HSE06 hybrid DFT gives Ru3Mo4 [I4/mmm, no. 139] a near-Fermi-level density of states (DOS, window half-width ≈ 0.2 eV) of 0.800 states/eV per atom.

GFN1-xTB (tight binding) predicts that 1T-NbS2 [P-3m1, no. 164] (-2.4% uniaxial deformation along [1-100]) has a near-Fermi-level density of states (DOS, window half-width ≈ 0.2 eV) of 1.068 states/eV per atom, a Fermi-surface average of v_F of 2.237 10⁵ m/s, a strain energy of 2.451 meV atom⁻¹ and a tension-positive uniaxial stress of -2.397 GPa.